Simulation summary

crystal, symmetry, functional, result
Sr2BiAlTe5, #36, r2SCAN+rVV10, electric field gradient (EFG) Vzz at bismuth nuclei -11.1 ×10²¹ V/m²; bismuth electric field gradient (EFG) asymmetry parameter 0.42; Bi NQCC (absolute value) 113 MHz; maximum bismuth nuclear quadrupole resonance (NQR) frequency 18.6 MHz; electric field gradient (EFG) Vzz at aluminum nuclei -1.12 ×10²¹ V/m²; aluminum electric field gradient (EFG) asymmetry parameter 0.39
Sr3RhAg, P21/c, r2SCAN meta-GGA, electric field gradient (EFG) Vzz at rhodium nuclei -1.84 ×10²¹ V/m²; rhodium electric field gradient (EFG) asymmetry parameter 0.96; electric field gradient (EFG) Vzz at silver nuclei -5.58 ×10²¹ V/m²; silver electric field gradient (EFG) asymmetry parameter 0.49
Ag2CoCl4, #121, r2SCAN+U+rVV10, electric field gradient (EFG) Vzz at chlorine nuclei -7.15 ×10²¹ V/m²; chlorine electric field gradient (EFG) asymmetry parameter 0.30; Cl NQCC (absolute value) 14.1 MHz; maximum chlorine nuclear quadrupole resonance (NQR) frequency 7.17 MHz
C12H20N2O, #4, r2SCAN+rVV10, electric field gradient (EFG) Vzz at oxygen nuclei 15.5 ×10²¹ V/m²; oxygen electric field gradient (EFG) asymmetry parameter 0.99; O NQCC (absolute value) 9.61 MHz; maximum oxygen nuclear quadrupole resonance (NQR) frequency 2.55 MHz